{"compound": "an extra H atom in amorphous TaN", "system": "in one cell, at the most stable site, with nearby atoms Ta 1.88, Ta 2.06, Ta 2.22 Å away, without zero-point energy", "method": "RPBE on rescaled r2SCAN geometries", "remark": "not checked against measurements; a learned potential made the glass", "dissolution energy per atom from gaseous H2 at the most stable site [eV]": -0.32}
{"compound": "amorphous Ga-Zn mixed oxide with a molar Ga-to-Zn ratio of 1:1", "system": "Zn atom (bonded to 4 O; 3.02 Å from the defect) at an O vacancy holding one H (charge +1; as H on metal; the missing O was bonded to 2 Ga and 2 Zn; nearest metals Zn at 1.8 Å, Zn at 2.0 Å, Ga at 2.5 Å, Zn at 3.0 Å and Ga at 3.0 Å)", "method": "DFT-r2SCAN", "remark": "not checked against measurements; a learned potential made the glass; without the cell's charged background, about 0.2 eV higher per unit of positive charge; with the core hole its sign may differ", "initial-state zinc 1s core-electron binding energy minus its mean value in the film without defects [eV]": -0.18, "initial-state zinc 1s core-electron binding energy minus that of the same atom without the defect [eV]": -0.03}
{"compound": "Mo3Al", "space_group": "Pm-3n", "system": "interstitial N", "method": "LAK + defect scattering theory", "remark": "not checked against measurements", "dilute-limit defect resistivity per at.% [μΩ cm per at.%]": 37.1}
{"compound": "vapor-phase conversion of CuCl into CuH2Cl via H2 oxidative addition", "method": "PW6B95-D3(BJ)//ωB97X-D3(BJ)", "remark": "the same calculation in ωB97M-V missed its lab check on transition metals' reaction enthalpies; a species has a lower, rearranged form; a species is a high-lying triplet, not what would really form", "enthalpy change from reactants to products at 298 K [kJ mol⁻¹]": 252.5}
{"compound": "Si-H bond cleavage in Si(OSiH3)3-H (cluster model of Si native oxide) by aqueous NH2O⁻", "system": "3 further explicit waters, etchant at 1 mol/L, an alternative to the lowest path found, associative path", "method": "LC-ωPBE-D3(BJ)/SMD//B3LYP-D4", "remark": "this method missed its lab check", "Gibbs free energy barrier at 25 °C (largest rise from the reactants or any preceding minimum) [kJ mol⁻¹]": 61.6}
{"compound": "gaseous SnH(tBu)", "system": "name: (tert-butyl)hydridotin", "method": "ωB97M-V//ωB97X-D3(BJ)", "remark": "not checked against measurements", "adiabatic ionization energy [eV]": 7.39}
{"compound": "MgNiGe", "space_group": "Pnma", "system": "r2SCAN structure, axes b < a < c", "method": "r2SCAN with spin–orbit coupling", "mean Fermi velocity vF [×10⁵ m/s]": 6.03}
{"compound": "normal-density amorphous SiO2 generated by bond switching", "system": "reaction Si-O + H2O → Si-OH + H-O of one molecule with one Si-O bond, at one 1.64 Å bond picked for a low product, with the attacked Si bonded to 4 O, and the leaving O to 2 Si at an angle of 143° to the bond, at the transition state", "method": "r2SCAN+rVV10", "remark": "the glass is a bond-switching model", "imag. freq. (rest of host fixed) [cm⁻¹]": 708, "distance of the departing oxygen atom from the attacked silicon atom [Å]": 2.09, "interatomic distance from the attacked Si center to the O of the reacting molecule [Å]": 1.81, "distance between the O of the molecule and the transferred H [Å]": 1.20, "separation between the departing oxygen and the hydrogen being transferred [Å]": 1.21}
{"compound": "Ruddlesden-Popper Sr3Ti2O7 supercell (2 f.u.) containing 1 La and 1 Na on the Sr sublattice", "system": "lowest arrangement found, stress-free, space group P1, the ideal Ruddlesden-Popper cell's axes a ≤ b", "method": "DFT (LDA)", "remark": "not checked against measurements", "lattice parameter along the a axis [Å]": 3.825, "b-axis lattice constant [Å]": 3.826, "c [Å]": 20.109, "volume per formula unit [Å3]": 147.16, "mean octahedron–anion–octahedron bond angle [degrees]": 167.5, "maximum deviation of the cell angles from 90° [degrees]": 0.1}
{"compound": "gaseous WH2Cl2", "system": "name: dichlorodihydridotungsten", "method": "PBE0-D3(BJ)//ωB97X-D3(BJ)", "remark": "not checked against measurements", "vertical ionization potential [eV]": 8.49, "adiabatic ionization energy [eV]": 8.18, "vertical electron affinity [eV]": 1.39, "EA_ad [eV]": 1.75, "vertical detachment energy of the anion [eV]": 2.20}
{"compound": "dissociative electron ionisation of an isolated GaHBr molecule into GaH⁺, atomic bromine and 2 outgoing electrons", "method": "r2SCAN-D4//ωB97X-D3(BJ)", "remark": "not checked against measurements", "thermochemical threshold at 0 K [eV]": 11.00}
{"compound": "baddeleyite (zirconium oxide)", "system": "vacancy on the Zr sublattice, charge -3, spin 1/2, about C1 symmetry, nucleus: O with 2 Zr at 2.06 to 2.12 Å and 1 O at 2.20 Å, with the most spin", "method": "DFT-HSE06", "remark": "this charge is never the stable one", "¹⁷O A_iso [MHz]": -43.9, "¹⁷O anisotropic hfi parameter (A∥ − a)/2 [MHz]": -120, "¹⁷O CQ [MHz]": -12.9, "electric field gradient asymmetry parameter": 0.19, "site spin magnetisation (Voronoi-cell integration) [electrons]": 0.787, "site-projected net spin of s character (PAW sphere) [electrons]": 0.011}
{"compound": "C atom adsorbed on Rh(111) at a CH3C precoverage of 5.0 nm⁻²", "system": "1.01 nm² cell", "method": "r2SCAN+rVV10//rev-vdW-DF2", "remark": "the same calculation in rev-vdW-DF2 missed its lab check on clean surfaces; the slab's lower magnetic state isn't used", "formation energy with CH4(g) and H2(g) as reference states [eV]": 1.55, "change in adsorbate binding energy from the clean surface (positive = weakened, negative = strengthened) [eV]": 0.15}
{"compound": "Ni3Sn-type lanthanum trialuminide", "space_group": "P6_3/mmc", "system": "r2SCAN structure", "method": "r2SCAN with spin–orbit coupling + Boltzmann transport with a constant mean free path", "remark": "not checked against measurements", "relative resistivity change in a transverse magnetic field (orbital effect, averaged over three axes, B times mean free path of 100 T nm) [%]": 3.2, "relative resistivity change in a transverse magnetic field (orbital effect, averaged over three axes, B times mean free path of 1000 T nm) [%]": 72, "longitudinal orbital MR (three-axis average, field × mean free path = 100 T nm) [%]": 1.4, "longitudinal orbital MR (three-axis average, field × mean free path = 1000 T nm) [%]": 28}
{"compound": "diffusion of the O vacancy along the (100) twin boundary in monoclinic HfO2", "system": "charge +2", "method": "DFT-r2SCAN", "remark": "not checked against measurements; no finite-size charge correction", "[010] migration barrier [eV]": 0.97, "[001] migration barrier [eV]": 0.79, "lowest-direction migration energy relative to bulk [eV]": -0.02}
{"compound": "magnesium- and titanium-codoped wurtzite GaN, with 8.33% and 8.33% of cation sites occupied, respectively", "system": "stress-free, one quasi-random Ga40Mg4Ti4N48 cell, uniform polarization reversal through the layered hexagonal structure", "method": "DFT-PBEsol", "remark": "the same calculation in r2SCAN+rVV10 missed its lab check; real films switch at far lower fields", "forward intrinsic coercive field (maximum-slope estimate from the switching path) [MV/cm]": 31.3, "backward-switching intrinsic Ec, from the steepest gradient of the energy–polarization path [MV/cm]": 30.3}
{"compound": "the gas-phase addition MoO2(acac)2 + H2 → Mo(acac)2(OH)2", "system": "acac: acetylacetonate", "method": "transition-state theory with Eckart tunneling on ωB97M-V//ωB97X-D3(BJ)", "remark": "not checked against measurements; needs a change of spin, so may be far slower; may be far slower at low pressure; a path in another spin may be far faster", "base-10 logarithm of the high-pressure-limit probability of reaction per collision on the singlet potential energy surface at 100 °C": -28.2, "base-10 logarithm of the high-pressure-limit probability of reaction per collision on the singlet potential energy surface at 200 °C": -23.8, "base-10 logarithm of the high-pressure-limit probability of reaction per collision on the singlet potential energy surface at 300 °C": -20.6, "base-10 logarithm of the high-pressure-limit probability of reaction per collision on the singlet potential energy surface at 400 °C": -18.2}
{"compound": "Cl-covered Si(001)-2×1 with rebonded SB steps", "system": "reaction GeH2(g) + Cl* → GeH2Cl* (insertion in a surface bond) at a surface Si atom that is rebonded to a step, 4.73 nm² cell", "method": "transition-state theory on r2SCAN+rVV10", "remark": "not checked against measurements", "lg(r/s⁻¹) per free surface site, gas → TS, 1 Torr, 400 °C": 1.9, "lg(r/s⁻¹) per free surface site, gas → TS, 1 Torr, 600 °C": 2.0, "lg(r/s⁻¹) per free surface site, gas → TS, 1 Torr, 800 °C": 2.1, "lg(r/s⁻¹) per free surface site, gas → TS, 1 Torr, 1000 °C": 2.2, "log10(k/s⁻¹) from the adsorbed state at 400 °C": 4.4, "log10(k/s⁻¹) from the adsorbed state at 600 °C": 6.4}
{"compound": "amorphous InGaZnO4 generated with a cooling rate of 3 K/ps", "system": "Ga atom (neighbours O at 1.87, 1.93, 1.98, 1.99 and 2.07 Å; nearest metal Ga at 2.90 Å), defect-free, quenched sample 4", "method": "r2SCAN ΔSCF", "remark": "not checked against measurements; a learned potential made the glass", "Ga 2p XPS binding energy shift vs. the mean over Ga atoms in the defect-free film [eV]": 0.39}
{"compound": "gaseous PdOCl", "system": "name: chlorooxopalladium", "method": "ωB97M-V//ωB97X-D3(BJ)", "remark": "spin-contaminated", "Cl 3p character of the orbital vacated on vertical ionization [%]": 85, "Pd 4d character of the orbital vacated on vertical ionization [%]": 12, "r_rms of the orbital vacated on vertical ionisation [Å]": 1.4}
{"compound": "bare Ge(111), with adatoms and rest atoms (2×2)", "system": "surface Ge atom (bonded to 3 Ge; 0.7 Å below the surface's top heavy atom; one of 3 alike)", "method": "r2SCAN on r2SCAN+rVV10 geometries", "remark": "the real surface's full reconstruction is left out", "Bader atomic charge q(Ge) in the electronic ground state [e]": 0.08, "Bader charge of Ge with the core hole (hole charge included) [e]": -0.16}
{"compound": "free-standing (10-11) film of 2 cation layers cut from hexagonal (P-3m1) La2O3", "system": "indexed on a 3.9 × 3.9 × 6.1 Å cell, bare", "method": "r2SCAN on r2SCAN+rVV10 geometries", "remark": "not checked against measurements; the film left that phase as it relaxed, and what it became depends on the search", "slab energy in excess of the bulk crystal divided by the total area of both surfaces [J/m²]": 0.723, "energy relative to the bulk hexagonal (P-3m1) phase [meV per cation]": 617.5, "absolute vacuum-level difference between the two surfaces [eV]": 0.00}
{"compound": "isolated Cl adatom on an unsupported GaS monolayer", "method": "DFT-HSE06", "remark": "such sites, shapes and spins missed their lab check", "net atomic charge of Cl from Bader analysis, charge state 0 [e]": -0.59, "total spin magnetisation (q = -1) [μ_B]": 0.0, "Cl–Ga bond length to the nearest neighbor (q = -1) [Å]": 2.19, "height of chlorine above the surface atomic plane of the 2D layer (charge state -1) [Å]": 2.75, "net atomic charge of Cl from Bader analysis, charge state -1 [e]": -0.63}
{"compound": "amorphous Si3N4 with surface densities of 4.3 NH2 and 4.3 NH per nm²", "system": "reaction Ru(tmm)(CO)3 → Ru(tmm)(CO)2* + CO (Ru(tmm)(CO)3 = tricarbonyl(trimethylenemethane)ruthenium) at a full inhibitor layer of HCOOH (bound by HCOOH + NH2* → CHO2* + NH3; 4.3 per nm²), less one molecule per cell,, 1.16 nm² cell, gas at 10 Pa", "method": "transition-state theory on HSE06-D3(BJ)//r2SCAN+rVV10", "remark": "not checked against measurements; an unconfirmed saddle; its edge-sharing tetrahedra may be unusually reactive; one patch of a glass that a learned potential made; the separated products may be too high; the slab has a lower form; with estimated vibrations", "log10 of the site-normalised net rate (s⁻¹) at 150 °C, parallel reactions not considered": -12.6, "log10 of the site-normalised net rate (s⁻¹) at 250 °C, parallel reactions not considered": -10.3, "log10 of the site-normalised net rate (s⁻¹) at 350 °C, parallel reactions not considered": -8.6}